amorphous InGaZnO4, O atom (bonded to 1 In, 1 Ga and 2 Zn; 3.01 Å from the defect) at an O vacancy (charge +2; the missing O was bonded to 1 In, 1 Ga and 1 Zn; nearest metals Ga at 2.3 Å, In at 2.5 Å, Zn at 2.7 Å, Ga at 2.7 Å and Ga at 3.2 Å) / LAK on r2SCAN geometries (remark: such values missed their lab check; a learned potential made the glass) / C_Q(¹⁷O): -2.97 MHz